First-principles data

Compound  Space group  System  Theory  Remark  ²⁹Si A-tensor principal component of least magnitude [MHz]  ²⁹Si principal hyperfine coupling constant (intermediate in magnitude) [MHz]  ²⁹Si A-tensor eigenvalue of greatest magnitude [MHz]
c-Si  -  manganese on a lattice site, charge +1, spin 1, about Td symmetry, nucleus: Si with 3 Si at 2.35 Å and 1 Mn at 2.49 Å, 2.49 Å from the atom with the most spin, mean of 4 alike  HSE  may be spin-contaminated; the isotropic part lacks core polarization  39.6  39.6  87.7
4H-SiC  -  cobalt dopant on a silicon site, 4H polytype, charge -2, spin 3/2, on the hexagonal site of Si, about C3v symmetry, nucleus: Si with 4 C at 1.82 to 1.91 Å, 3.07 Å from the atom with the most spin, mean of 6 alike  HSE  the isotropic part lacks core polarization  -2.27  -2.63  -3.63
α-quartz SiO₂  P3₂21  technetium dopant on a silicon site, charge +2, spin 1/2, about C2 symmetry, nucleus: Si with 4 O at 1.60 to 1.64 Å, 4.39 Å from the atom with the most spin, mean of 2 alike  HSE  the isotropic part lacks core polarization  0.01  -0.03  -0.54